Relaxed structures from a DFT study of these cases:
- HfCl4 adsorbed on a full inhibitor layer of phenylphosphonic acid (bound by PhPO3H2 → PC6H6O3* + ½ H2; 2.0 per nm²) on bare W(110)
- the reaction HfCl4 → HfCl3* + Cl* at a full inhibitor layer of phenylphosphonic acid (bound by PhPO3H2 → PC6H6O3* + ½ H2; 2.0 per nm²) on bare W(110)
- the reaction [C6H5O3P]H* + HfCl4 → [C6H5O3P]HfCl3* + HCl at a full inhibitor layer of phenylphosphonic acid (bound by PhPO3H2 → PC6H6O3* + ½ H2; 2.0 per nm²) on bare W(110)
- HfCl4 adsorbed on a full inhibitor layer of phenylphosphonic acid (bound by PhPO3H2 → PC6H6O3* + ½ H2; 2.0 per nm²), less one molecule per cell, on bare W(110)
- the reaction HfCl4 → HfCl3* + Cl* at a full inhibitor layer of phenylphosphonic acid (bound by PhPO3H2 → PC6H6O3* + ½ H2; 2.0 per nm²), less one molecule per cell, on bare W(110)

They can include metastable forms and reference structures, such as a clean host or a free molecule. Learned potentials proposed many of the starting structures, and made any amorphous part.

A slab (C18Cl4H18HfO9P3W84), relaxed in r2SCAN+rVV10 with the first 42 atoms held:
137
Lattice="12.9382 0 0 -5.9863 11.47 0 0 0 27.5" pbc="T T F"
W 3.862 0.273 6
W 11.586 0.819 6
W 6.373 1.365 6
W 1.159 1.912 6
W 8.883 2.458 6
W 3.669 3.004 6
W -1.545 3.55 6
W 6.179 4.096 6
W 0.965 4.643 6
W 8.69 5.189 6
W 3.476 5.735 6
W -1.738 6.281 6
W 5.986 6.827 6
W 0.772 7.374 6
W 8.497 7.92 6
W 3.283 8.466 6
W -1.931 9.012 6
W 5.793 9.558 6
W 0.579 10.104 6
W -4.635 10.651 6
W 3.09 11.197 6
W 0 0 8.235
W 7.724 0.546 8.235
W 2.51 1.092 8.235
W 10.235 1.639 8.235
W 5.021 2.185 8.235
W -0.193 2.731 8.235
W 7.531 3.277 8.235
W 2.317 3.823 8.235
W 10.042 4.37 8.235
W 4.828 4.916 8.235
W -0.386 5.462 8.235
W 7.338 6.008 8.235
W 2.124 6.554 8.235
W -3.09 7.101 8.235
W 4.635 7.647 8.235
W -0.579 8.193 8.235
W 7.145 8.739 8.235
W 1.931 9.285 8.235
W -3.283 9.832 8.235
W 4.441 10.378 8.235
W -0.772 10.924 8.235
W 8.875 2.448 10.445
W 6.176 4.106 10.447
W 3.473 5.733 10.443
W 8.507 7.909 10.44
W 3.864 0.256 10.459
W 11.589 0.818 10.482
W 6.355 1.376 10.48
W 1.153 1.911 10.498
W 3.673 2.987 10.472
W -1.562 3.534 10.462
W 0.948 4.641 10.469
W 8.682 5.185 10.48
W -1.737 6.264 10.457
W 5.987 6.827 10.475
W 0.774 7.39 10.467
W 3.282 8.461 10.484
W -1.915 9.004 10.474
W 5.795 9.572 10.471
W 0.591 10.122 10.484
W -4.62 10.655 10.48
W 3.088 11.187 10.473
W 4.99 2.153 12.584
W 10.054 4.361 12.6
W -0.392 5.429 12.593
W 4.608 7.636 12.597
W -0.546 8.175 12.569
W -3.241 9.817 12.619
W 12.897 0.023 12.69
W 7.679 0.55 12.688
W 10.202 1.641 12.689
W 7.522 3.307 12.697
W 2.314 3.811 12.669
W 4.823 4.923 12.702
W 7.329 6.024 12.682
W 2.127 6.55 12.712
W -3.064 7.037 12.736
W 7.161 8.741 12.659
W 4.444 10.317 12.672
W -0.784 10.893 12.735
W 2.496 1.068 12.755
W -0.213 2.707 12.767
W 1.889 9.273 12.75
C 9.212 3.211 14.603
C 3.754 6.423 14.649
C -4.274 9.382 14.624
C 7.056 1.994 14.71
C 3.795 3.947 14.746
C 1.62 5.182 14.714
C -3.111 8.518 14.709
C 9.233 0.768 14.832
O 2.29 1.232 14.799
O 0.041 2.643 14.826
C 7.761 3.245 14.848
C 2.333 3.899 14.826
C 8.341 6.556 14.797
C 7.162 7.409 14.769
C 7.326 8.844 14.829
O 4.733 9.725 14.788
O 6.704 11.375 14.781
C 7.78 0.736 14.856
C 9.961 1.987 14.871
H 9.757 4.128 14.895
C 4.527 5.183 14.859
C 2.314 6.433 14.878
C -3.271 7.111 14.929
O 1.845 9.474 14.867
H 0.571 5.162 15.029
H 4.235 7.349 14.99
H -4.146 10.411 14.951
H 6.025 1.966 15.062
H 4.286 3.044 15.105
H -2.186 8.939 15.072
O -0.518 10.747 15.12
H 8.216 5.575 15.234
H 6.254 7.003 15.19
P 1.03 10.71 15.228
H 3.735 11.348 15.199
P 1.484 2.443 15.314
P 6.137 10.05 15.294
H 10.92 2.025 15.373
H 1.843 7.252 15.405
H 7.316 4.003 15.481
H 5.393 5.2 15.512
H -2.523 6.594 15.514
O 1.356 2.249 16.878
Cl -0.674 8.123 16.937
O 5.971 10.132 16.868
O 1.041 10.628 16.916
Cl 4.628 1.414 17.264
H 2.168 1.872 17.259
H 1.624 9.951 17.284
H 6.809 10.306 17.324
Hf -1.161 10.467 17.359
Cl -3.508 10.18 17.61
Cl -0.509 10.4 19.586

A slab (C18H18O9P3W84), relaxed in r2SCAN+rVV10 with the first 42 atoms held:
132
Lattice="12.9382 0 0 -5.9863 11.47 0 0 0 25" pbc="T T F"
W 3.862 0.273 6
W 11.586 0.819 6
W 6.373 1.365 6
W 1.159 1.912 6
W 8.883 2.458 6
W 3.669 3.004 6
W -1.545 3.55 6
W 6.179 4.096 6
W 0.965 4.643 6
W 8.69 5.189 6
W 3.476 5.735 6
W -1.738 6.281 6
W 5.986 6.827 6
W 0.772 7.374 6
W 8.497 7.92 6
W 3.283 8.466 6
W -1.931 9.012 6
W 5.793 9.558 6
W 0.579 10.104 6
W -4.635 10.651 6
W 3.09 11.197 6
W 0 0 8.235
W 7.724 0.546 8.235
W 2.51 1.092 8.235
W 10.235 1.639 8.235
W 5.021 2.185 8.235
W -0.193 2.731 8.235
W 7.531 3.277 8.235
W 2.317 3.823 8.235
W 10.042 4.37 8.235
W 4.828 4.916 8.235
W -0.386 5.462 8.235
W 7.338 6.008 8.235
W 2.124 6.554 8.235
W -3.09 7.101 8.235
W 4.635 7.647 8.235
W -0.579 8.193 8.235
W 7.145 8.739 8.235
W 1.931 9.285 8.235
W -3.283 9.832 8.235
W 4.441 10.378 8.235
W -0.772 10.924 8.235
W 8.872 2.448 10.444
W 6.178 4.107 10.449
W 3.475 5.731 10.444
W 8.509 7.909 10.444
W 3.852 0.255 10.453
W 11.587 0.818 10.484
W 6.349 1.371 10.474
W 1.151 1.911 10.498
W 3.67 2.99 10.472
W -1.565 3.533 10.462
W 0.948 4.642 10.468
W 8.682 5.188 10.485
W -1.737 6.268 10.459
W 5.99 6.823 10.473
W 0.778 7.39 10.462
W 3.288 8.459 10.477
W -1.914 9.01 10.477
W 5.798 9.573 10.469
W 0.594 10.121 10.476
W -4.621 10.656 10.484
W 3.092 11.186 10.47
W 4.984 2.149 12.569
W 10.053 4.352 12.599
W -0.391 5.431 12.59
W 4.621 7.634 12.592
W -0.539 8.176 12.555
W 7.159 8.743 12.648
W 12.904 0.02 12.697
W 7.684 0.549 12.676
W 10.188 1.638 12.704
W 7.518 3.3 12.698
W 2.313 3.815 12.677
W 4.827 4.924 12.708
W 7.346 6.029 12.687
W 2.131 6.559 12.706
W -3.243 9.812 12.66
W 4.446 10.311 12.669
W 2.482 1.074 12.756
W -0.218 2.711 12.753
W -3.048 7.05 12.756
W 1.893 9.273 12.75
W -0.787 10.894 12.752
C 9.21 3.15 14.616
C 3.779 6.432 14.642
C 7.029 1.966 14.701
C 1.629 5.215 14.708
C 7.711 0.675 14.843
C 9.169 0.699 14.816
O 2.278 1.254 14.824
O 0.024 2.655 14.807
C 7.756 3.209 14.85
C 2.332 3.929 14.845
C 3.796 3.961 14.762
C 8.405 6.579 14.774
C 7.237 7.454 14.756
C 7.43 8.89 14.835
C -4.14 9.427 14.775
O 1.727 9.473 14.838
O 4.784 9.705 14.792
O 6.721 11.402 14.809
C 9.929 1.906 14.882
H 9.77 4.054 14.916
C 4.539 5.191 14.869
C 2.336 6.46 14.869
C -3.016 8.539 14.857
O -0.574 10.777 14.852
H 5.986 1.962 15.023
H 0.578 5.202 15.016
C -3.196 7.119 14.953
H 4.27 7.356 14.972
H 4.277 3.051 15.113
H -4.004 10.443 15.135
H 8.262 5.592 15.194
H 6.328 7.06 15.191
H -2.073 8.952 15.197
H 3.657 11.26 15.153
P 1.475 2.482 15.293
P 6.197 10.046 15.277
P 0.894 10.675 15.299
H 10.892 1.918 15.377
H 1.887 7.293 15.393
H 7.326 3.979 15.479
H 5.413 5.212 15.512
H -2.459 6.533 15.485
O 1.393 2.362 16.883
O 6.099 10.096 16.878
O 0.84 10.452 16.888
H 0.953 1.547 17.158
H 5.187 10.193 17.176
H 0.115 10.942 17.291

A slab (C18Cl4H18HfO9P3W84), relaxed in r2SCAN+rVV10 with the first 42 atoms held:
137
Lattice="12.9382 0 0 -5.9863 11.47 0 0 0 27.5" pbc="T T F"
W 3.862 0.273 6
W 11.586 0.819 6
W 6.373 1.365 6
W 1.159 1.912 6
W 8.883 2.458 6
W 3.669 3.004 6
W -1.545 3.55 6
W 6.179 4.096 6
W 0.965 4.643 6
W 8.69 5.189 6
W 3.476 5.735 6
W -1.738 6.281 6
W 5.986 6.827 6
W 0.772 7.374 6
W 8.497 7.92 6
W 3.283 8.466 6
W -1.931 9.012 6
W 5.793 9.558 6
W 0.579 10.104 6
W -4.635 10.651 6
W 3.09 11.197 6
W 0 0 8.235
W 7.724 0.546 8.235
W 2.51 1.092 8.235
W 10.235 1.639 8.235
W 5.021 2.185 8.235
W -0.193 2.731 8.235
W 7.531 3.277 8.235
W 2.317 3.823 8.235
W 10.042 4.37 8.235
W 4.828 4.916 8.235
W -0.386 5.462 8.235
W 7.338 6.008 8.235
W 2.124 6.554 8.235
W -3.09 7.101 8.235
W 4.635 7.647 8.235
W -0.579 8.193 8.235
W 7.145 8.739 8.235
W 1.931 9.285 8.235
W -3.283 9.832 8.235
W 4.441 10.378 8.235
W -0.772 10.924 8.235
W 8.87 2.45 10.449
W 6.178 4.102 10.445
W 3.479 5.723 10.432
W 8.508 7.916 10.446
W 3.857 0.252 10.454
W 11.584 0.821 10.484
W 6.354 1.366 10.481
W 1.153 1.909 10.498
W 3.674 2.983 10.472
W -1.569 3.537 10.461
W 0.951 4.636 10.462
W 8.682 5.188 10.481
W -1.734 6.28 10.475
W 5.991 6.83 10.467
W 0.772 7.381 10.462
W 3.285 8.466 10.466
W -1.916 9.009 10.493
W 5.799 9.579 10.467
W 0.585 10.106 10.493
W -4.623 10.659 10.487
W 3.092 11.196 10.46
W 4.992 2.138 12.573
W 10.035 4.369 12.607
W -0.404 5.4 12.587
W 2.128 6.528 12.631
W 4.622 7.631 12.562
W -3.247 9.83 12.646
W 12.888 0.034 12.704
W 7.705 0.542 12.691
W 10.183 1.643 12.7
W 7.517 3.309 12.704
W 2.324 3.811 12.67
W 4.831 4.919 12.708
W 7.32 6.03 12.676
W -3.088 7.061 12.748
W -0.522 8.131 12.67
W 7.148 8.762 12.664
W 1.922 9.289 12.683
W 4.433 10.313 12.672
W 2.481 1.077 12.763
W -0.221 2.71 12.755
W -0.771 10.87 12.761
H 1.863 7.415 14.338
C 9.163 3.202 14.625
C 1.631 5.241 14.605
C 3.801 6.446 14.553
C 7.003 1.978 14.698
C -4.327 9.411 14.691
C 9.168 0.753 14.844
O 2.259 1.285 14.825
O 0.024 2.678 14.803
C 2.331 3.962 14.832
C 3.789 3.986 14.79
C 8.268 6.584 14.787
C 7.096 7.446 14.764
C -3.181 8.552 14.797
C 7.268 8.878 14.838
O 4.693 9.755 14.785
O -0.561 10.787 14.827
O 6.669 11.408 14.793
C 7.713 0.702 14.861
C 9.907 1.97 14.883
C 7.712 3.229 14.858
H 9.704 4.116 14.93
H 0.581 5.213 14.919
C 4.535 5.212 14.865
C 2.349 6.508 14.872
C -3.345 7.134 14.946
H 4.321 7.372 14.854
H 5.961 1.957 15.026
O 1.759 9.482 15.019
H -4.196 10.442 15.013
H 4.264 3.086 15.171
H 8.136 5.6 15.218
H 6.187 7.042 15.182
Cl -0.393 7.598 15.208
H -2.277 8.995 15.188
H 3.667 11.328 15.196
P 1.47 2.519 15.311
P 6.091 10.089 15.308
P 0.877 10.733 15.347
H 10.863 2.002 15.391
H 7.256 3.996 15.47
H 5.392 5.247 15.527
H -2.619 6.586 15.527
Hf 1.71 7.838 16.712
O 1.412 2.442 16.891
O 6.025 10.22 16.877
O 0.618 10.614 16.92
H 1.003 1.637 17.233
H 5.167 9.936 17.254
H 1.432 10.69 17.452
Cl 2.914 6.073 17.729
Cl 3.208 9.428 17.826
Cl 0.042 7.668 18.35

A slab (C18Cl4H18HfO9P3W84), relaxed in r2SCAN+rVV10 with the first 42 atoms held:
137
Lattice="12.9382 0 0 -5.9863 11.47 0 0 0 27.5" pbc="T T F"
W 3.862 0.273 6
W 11.586 0.819 6
W 6.373 1.365 6
W 1.159 1.912 6
W 8.883 2.458 6
W 3.669 3.004 6
W -1.545 3.55 6
W 6.179 4.096 6
W 0.965 4.643 6
W 8.69 5.189 6
W 3.476 5.735 6
W -1.738 6.281 6
W 5.986 6.827 6
W 0.772 7.374 6
W 8.497 7.92 6
W 3.283 8.466 6
W -1.931 9.012 6
W 5.793 9.558 6
W 0.579 10.104 6
W -4.635 10.651 6
W 3.09 11.197 6
W 0 0 8.235
W 7.724 0.546 8.235
W 2.51 1.092 8.235
W 10.235 1.639 8.235
W 5.021 2.185 8.235
W -0.193 2.731 8.235
W 7.531 3.277 8.235
W 2.317 3.823 8.235
W 10.042 4.37 8.235
W 4.828 4.916 8.235
W -0.386 5.462 8.235
W 7.338 6.008 8.235
W 2.124 6.554 8.235
W -3.09 7.101 8.235
W 4.635 7.647 8.235
W -0.579 8.193 8.235
W 7.145 8.739 8.235
W 1.931 9.285 8.235
W -3.283 9.832 8.235
W 4.441 10.378 8.235
W -0.772 10.924 8.235
W 8.873 2.455 10.439
W 6.181 4.098 10.441
W 3.473 5.716 10.435
W 3.859 0.246 10.461
W 11.601 0.841 10.473
W 6.361 1.361 10.479
W 1.154 1.911 10.5
W 3.681 2.976 10.471
W -1.558 3.554 10.465
W 0.945 4.636 10.48
W 8.679 5.19 10.474
W -1.734 6.284 10.482
W 5.982 6.829 10.471
W 0.774 7.378 10.473
W 8.494 7.921 10.454
W 3.277 8.448 10.464
W -1.926 9.014 10.481
W 5.795 9.576 10.465
W 0.588 10.107 10.488
W -4.631 10.655 10.495
W 3.1 11.192 10.459
W 4.996 2.118 12.577
W 10.036 4.399 12.606
W -0.435 5.438 12.65
W 4.625 7.648 12.581
W -0.516 8.176 12.627
W 4.402 10.352 12.568
W 12.853 0.035 12.701
W 7.723 0.53 12.685
W 2.484 1.044 12.75
W 10.208 1.682 12.662
W 7.531 3.305 12.698
W 2.335 3.772 12.672
W 4.853 4.898 12.689
W 7.312 6.032 12.686
W 2.181 6.499 12.672
W -3.132 7.068 12.723
W 7.1 8.774 12.715
W 1.951 9.251 12.704
W -3.265 9.814 12.655
W -0.204 2.735 12.781
W -0.756 10.846 12.76
C 3.914 6.308 14.529
C 9.208 3.21 14.605
C 9.261 0.755 14.707
C 7.076 1.963 14.719
C 3.928 3.844 14.71
C -4.337 9.388 14.679
C 7.804 0.704 14.844
O 2.263 1.15 14.819
C 9.984 1.989 14.824
O 0.096 2.646 14.825
C 2.469 3.821 14.845
C 1.79 5.103 14.759
C 4.673 5.079 14.829
C 2.484 6.357 14.817
C 8.216 6.56 14.82
Cl -0.431 7.137 14.813
H 4.429 7.238 14.819
C 7.064 7.429 14.82
C -3.192 8.502 14.785
O 6.456 11.347 14.803
C 7.763 3.222 14.856
H 9.742 4.129 14.909
C -3.391 7.092 14.942
C 7.248 8.862 14.89
O -0.484 10.689 14.925
O 1.959 9.49 14.991
H -4.186 10.413 15.015
H 3.803 11.339 15.027
H 6.048 1.918 15.073
H 4.416 2.934 15.06
H 0.766 5.088 15.108
H 8.083 5.573 15.241
H -2.269 8.915 15.171
P 1.542 2.418 15.312
H 6.162 7.04 15.263
P 0.997 10.724 15.252
H 10.917 2.018 15.372
H 2.033 7.15 15.4
H 7.307 3.975 15.485
H 5.532 5.117 15.489
H -2.658 6.526 15.492
O 4.702 9.62 15.6
P 6.184 10.063 15.58
O 1.475 2.306 16.894
Hf 3.062 9.123 16.851
O 1.088 10.631 16.897
O 6.622 10.357 17.075
H 1.038 1.498 17.198
H 0.441 10.024 17.302
Cl 4.509 7.409 17.611
H 5.877 10.381 17.704
Cl 1.272 7.91 17.908
Cl 3.751 10.763 18.397

A slab (C18H18O9P3W84), relaxed in r2SCAN+rVV10 with the first 42 atoms held:
132
Lattice="12.9382 0 0 -5.9863 11.47 0 0 0 25" pbc="T T F"
W 3.862 0.273 6
W 11.586 0.819 6
W 6.373 1.365 6
W 1.159 1.912 6
W 8.883 2.458 6
W 3.669 3.004 6
W -1.545 3.55 6
W 6.179 4.096 6
W 0.965 4.643 6
W 8.69 5.189 6
W 3.476 5.735 6
W -1.738 6.281 6
W 5.986 6.827 6
W 0.772 7.374 6
W 8.497 7.92 6
W 3.283 8.466 6
W -1.931 9.012 6
W 5.793 9.558 6
W 0.579 10.104 6
W -4.635 10.651 6
W 3.09 11.197 6
W 0 0 8.235
W 7.724 0.546 8.235
W 2.51 1.092 8.235
W 10.235 1.639 8.235
W 5.021 2.185 8.235
W -0.193 2.731 8.235
W 7.531 3.277 8.235
W 2.317 3.823 8.235
W 10.042 4.37 8.235
W 4.828 4.916 8.235
W -0.386 5.462 8.235
W 7.338 6.008 8.235
W 2.124 6.554 8.235
W -3.09 7.101 8.235
W 4.635 7.647 8.235
W -0.579 8.193 8.235
W 7.145 8.739 8.235
W 1.931 9.285 8.235
W -3.283 9.832 8.235
W 4.441 10.378 8.235
W -0.772 10.924 8.235
W 8.872 2.449 10.444
W 6.177 4.107 10.449
W 3.475 5.732 10.444
W 8.509 7.91 10.444
W 3.852 0.256 10.452
W 11.587 0.818 10.484
W 6.349 1.371 10.475
W 1.151 1.911 10.498
W 3.67 2.99 10.472
W -1.565 3.533 10.462
W 0.948 4.642 10.468
W 8.682 5.188 10.485
W -1.738 6.268 10.459
W 5.991 6.824 10.474
W 0.778 7.39 10.463
W 3.288 8.459 10.477
W -1.914 9.01 10.477
W 5.798 9.573 10.469
W 0.594 10.122 10.476
W -4.622 10.656 10.484
W 3.092 11.185 10.471
W 4.985 2.147 12.571
W 10.052 4.353 12.599
W -0.391 5.431 12.59
W 4.621 7.635 12.592
W -0.54 8.174 12.555
W 12.903 0.02 12.695
W 7.686 0.55 12.675
W 10.189 1.638 12.702
W 7.518 3.3 12.7
W 2.314 3.814 12.678
W 4.827 4.924 12.709
W 7.344 6.029 12.687
W 2.131 6.558 12.706
W 7.159 8.744 12.651
W -3.242 9.812 12.656
W 4.444 10.31 12.669
W 2.482 1.073 12.754
W -0.218 2.711 12.751
W -3.05 7.048 12.755
W 1.891 9.274 12.754
W -0.785 10.892 12.752
C 9.213 3.156 14.616
C 3.783 6.427 14.64
C 7.035 1.972 14.709
C 1.632 5.212 14.708
C 7.719 0.683 14.845
C 9.177 0.705 14.813
O 2.274 1.25 14.821
O 0.025 2.654 14.805
C 2.334 3.925 14.847
C 3.797 3.956 14.762
C 8.401 6.577 14.779
C 7.231 7.449 14.76
C -3.023 8.538 14.845
C 7.42 8.885 14.838
C -4.152 9.422 14.764
O 1.71 9.476 14.84
O 4.777 9.706 14.793
O 6.717 11.399 14.809
C 9.934 1.913 14.879
C 7.761 3.214 14.853
H 9.774 4.061 14.913
C 4.542 5.186 14.869
C 2.34 6.458 14.869
O -0.573 10.754 14.85
H 5.996 1.965 15.042
H 0.581 5.2 15.017
C -3.201 7.117 14.953
H 4.274 7.351 14.97
H 4.279 3.047 15.114
H -4.017 10.44 15.121
H 8.26 5.589 15.198
H 6.323 7.053 15.193
H -2.081 8.956 15.181
H 3.664 11.267 15.153
P 1.475 2.479 15.292
P 6.19 10.044 15.279
P 0.897 10.697 15.304
H 10.898 1.926 15.372
H 1.893 7.291 15.393
H 7.331 3.986 15.479
H 5.416 5.205 15.511
H -2.463 6.534 15.485
O 1.393 2.357 16.882
O 6.098 10.092 16.88
O 0.851 10.627 16.904
H 0.973 1.531 17.155
H 0.117 10.102 17.241
H 5.194 10.234 17.183

A slab (C18Cl4H18HfO9P3W84), relaxed in r2SCAN+rVV10 with the first 42 atoms held:
137
Lattice="12.9382 0 0 -5.9863 11.47 0 0 0 27.5" pbc="T T F"
W 3.862 0.273 6
W 11.586 0.819 6
W 6.373 1.365 6
W 1.159 1.912 6
W 8.883 2.458 6
W 3.669 3.004 6
W -1.545 3.55 6
W 6.179 4.096 6
W 0.965 4.643 6
W 8.69 5.189 6
W 3.476 5.735 6
W -1.738 6.281 6
W 5.986 6.827 6
W 0.772 7.374 6
W 8.497 7.92 6
W 3.283 8.466 6
W -1.931 9.012 6
W 5.793 9.558 6
W 0.579 10.104 6
W -4.635 10.651 6
W 3.09 11.197 6
W 0 0 8.235
W 7.724 0.546 8.235
W 2.51 1.092 8.235
W 10.235 1.639 8.235
W 5.021 2.185 8.235
W -0.193 2.731 8.235
W 7.531 3.277 8.235
W 2.317 3.823 8.235
W 10.042 4.37 8.235
W 4.828 4.916 8.235
W -0.386 5.462 8.235
W 7.338 6.008 8.235
W 2.124 6.554 8.235
W -3.09 7.101 8.235
W 4.635 7.647 8.235
W -0.579 8.193 8.235
W 7.145 8.739 8.235
W 1.931 9.285 8.235
W -3.283 9.832 8.235
W 4.441 10.378 8.235
W -0.772 10.924 8.235
W 8.874 2.448 10.444
W 6.177 4.106 10.447
W 3.47 5.735 10.443
W 8.509 7.908 10.439
W 3.862 0.257 10.458
W 11.589 0.816 10.483
W 6.353 1.373 10.477
W 1.153 1.911 10.498
W 3.672 2.99 10.472
W -1.562 3.532 10.46
W 0.948 4.641 10.468
W 8.683 5.185 10.479
W -1.736 6.264 10.455
W 5.987 6.827 10.475
W 0.775 7.391 10.468
W 3.282 8.462 10.486
W -1.915 9.008 10.472
W 5.796 9.57 10.473
W 0.593 10.122 10.488
W -4.621 10.656 10.481
W 3.089 11.183 10.472
W 4.986 2.152 12.579
W 10.059 4.356 12.598
W -0.393 5.43 12.589
W 4.617 7.634 12.596
W -0.552 8.18 12.565
W -3.24 9.82 12.617
W 12.898 0.02 12.692
W 7.685 0.548 12.679
W 10.202 1.638 12.69
W 7.524 3.304 12.693
W 2.312 3.812 12.672
W 4.829 4.927 12.707
W 7.337 6.019 12.682
W 2.123 6.555 12.713
W -3.059 7.034 12.733
W 7.167 8.736 12.66
W 4.434 10.31 12.677
W -0.791 10.902 12.748
W 2.49 1.068 12.755
W -0.211 2.708 12.764
W 1.869 9.273 12.768
C 9.239 3.182 14.603
C 3.842 6.367 14.628
C -4.264 9.367 14.614
C 7.071 1.99 14.701
C 3.817 3.899 14.72
C 1.669 5.18 14.72
C -3.095 8.508 14.711
C 7.775 0.713 14.826
C 9.23 0.735 14.816
O 2.291 1.227 14.816
O 0.04 2.646 14.824
C 7.787 3.234 14.842
C 2.355 3.883 14.828
C 8.358 6.543 14.797
C 7.178 7.393 14.772
C 7.336 8.83 14.83
O 4.738 9.694 14.791
O 6.7 11.359 14.783
C 9.971 1.948 14.872
H 9.796 4.092 14.895
C 4.582 5.116 14.861
C 2.398 6.416 14.862
C -3.254 7.102 14.929
O 1.673 9.469 14.918
H -4.136 10.398 14.935
H 6.039 1.974 15.05
H 0.625 5.182 15.048
H 4.335 7.283 14.976
H 4.289 2.978 15.057
H -2.181 8.95 15.079
O -0.558 10.837 15.091
H 8.237 5.56 15.229
H 6.275 6.982 15.198
H 3.718 11.31 15.187
P 1.482 2.443 15.311
P 6.139 10.03 15.293
H 10.932 1.97 15.371
P 0.986 10.762 15.396
H 7.355 3.99 15.485
H 5.45 5.11 15.511
H -2.502 6.568 15.492
H 2.01 7.223 15.462
H 0.581 8.394 16.014
Cl -0.39 8.011 16.824
O 1.323 2.265 16.879
O 5.978 10.114 16.869
O 0.949 10.73 16.958
H 2.14 1.944 17.291
H 6.806 10.332 17.32
Hf -1.006 10.864 17.433
Cl 4.62 1.72 17.487
Cl -3.273 10.122 17.456
Cl -0.573 10.445 19.669

A slab (C18Cl3H17HfO9P3W84), relaxed in r2SCAN+rVV10 with the first 42 atoms held:
135
Lattice="12.9382 0 0 -5.9863 11.47 0 0 0 27.5" pbc="T T F"
W 3.862 0.273 6
W 11.586 0.819 6
W 6.373 1.365 6
W 1.159 1.912 6
W 8.883 2.458 6
W 3.669 3.004 6
W -1.545 3.55 6
W 6.179 4.096 6
W 0.965 4.643 6
W 8.69 5.189 6
W 3.476 5.735 6
W -1.738 6.281 6
W 5.986 6.827 6
W 0.772 7.374 6
W 8.497 7.92 6
W 3.283 8.466 6
W -1.931 9.012 6
W 5.793 9.558 6
W 0.579 10.104 6
W -4.635 10.651 6
W 3.09 11.197 6
W 0 0 8.235
W 7.724 0.546 8.235
W 2.51 1.092 8.235
W 10.235 1.639 8.235
W 5.021 2.185 8.235
W -0.193 2.731 8.235
W 7.531 3.277 8.235
W 2.317 3.823 8.235
W 10.042 4.37 8.235
W 4.828 4.916 8.235
W -0.386 5.462 8.235
W 7.338 6.008 8.235
W 2.124 6.554 8.235
W -3.09 7.101 8.235
W 4.635 7.647 8.235
W -0.579 8.193 8.235
W 7.145 8.739 8.235
W 1.931 9.285 8.235
W -3.283 9.832 8.235
W 4.441 10.378 8.235
W -0.772 10.924 8.235
W 8.874 2.447 10.445
W 6.177 4.107 10.447
W 3.473 5.735 10.443
W 8.509 7.908 10.441
W 3.861 0.257 10.461
W 11.59 0.816 10.481
W 6.353 1.375 10.478
W 1.153 1.911 10.499
W 3.672 2.99 10.47
W -1.563 3.531 10.462
W 0.947 4.642 10.466
W 8.682 5.183 10.481
W -1.738 6.264 10.456
W 5.988 6.828 10.476
W 0.775 7.392 10.466
W 3.284 8.461 10.483
W -1.915 9.007 10.472
W 5.798 9.571 10.473
W 0.591 10.124 10.483
W -4.619 10.655 10.482
W 3.088 11.184 10.473
W 4.986 2.157 12.578
W 10.059 4.35 12.6
W -0.391 5.43 12.589
W 4.611 7.641 12.599
W -0.553 8.182 12.562
W -3.24 9.815 12.627
W 12.903 0.018 12.693
W 7.68 0.548 12.686
W 10.2 1.634 12.696
W 7.524 3.297 12.701
W 2.312 3.812 12.667
W 4.826 4.929 12.7
W 7.336 6.019 12.683
W 2.128 6.558 12.708
W -3.057 7.031 12.736
W 7.171 8.736 12.661
W 4.439 10.314 12.67
W -0.797 10.905 12.741
W 2.49 1.069 12.758
W -0.214 2.704 12.759
W 1.87 9.274 12.763
C 9.232 3.162 14.606
C 3.772 6.415 14.644
C 7.07 1.956 14.7
C 3.793 3.942 14.703
C 1.627 5.191 14.705
C -3.067 8.49 14.735
C -4.226 9.364 14.653
C 7.771 0.676 14.844
C 9.227 0.712 14.823
O 2.293 1.241 14.83
O 0.029 2.641 14.82
C 7.779 3.209 14.846
C 2.331 3.904 14.82
C 4.538 5.172 14.85
C 8.362 6.538 14.793
C 7.189 7.4 14.771
C 7.363 8.834 14.838
O 4.757 9.674 14.777
O 6.709 11.361 14.788
C 9.965 1.928 14.877
H 9.786 4.072 14.904
C 2.33 6.438 14.871
C -3.243 7.082 14.933
O 1.722 9.456 14.854
H 6.032 1.945 15.028
H 4.28 3.03 15.038
H 0.576 5.173 15.016
H 4.256 7.336 14.99
H -4.091 10.392 14.985
H -2.142 8.918 15.098
O -0.553 10.842 15.1
H 8.229 5.552 15.216
H 6.278 6.996 15.19
H 3.723 11.288 15.188
P 1.473 2.458 15.305
P 6.154 10.026 15.285
H 10.927 1.953 15.373
H 1.882 7.262 15.409
P 0.993 10.69 15.379
H 7.345 3.958 15.497
H 5.393 5.175 15.519
H -2.5 6.532 15.493
O 1.3 2.297 16.879
O 5.966 10.116 16.862
O 0.928 10.582 16.949
H 2.147 2.117 17.314
H 6.761 10.419 17.319
Cl 4.629 1.989 17.376
Hf -0.929 11.15 17.422
Cl -2.943 9.954 17.514
Cl -0.435 10.966 19.681
